[rev-vdW-DF2] Rh(Me-amd) adsorbed on Si-terminated MnP-type RhSi(011) (axes b < a < c), Me-amd: N,N'-dimethylacetamidinate: nearest surface Si distance from adsorbate Rh = 2.28 Å, shortest Rh_ads–Rh_surf distance = 2.67 Å, nearest surface Si distance from adsorbate N = 1.82 Å, intra-adsorbate Rh–N bond length = 2.10 Å, maximum C-N bond length within the adsorbate = 1.47 Å, length of the C–C bond in the adsorbed state = 1.51 Å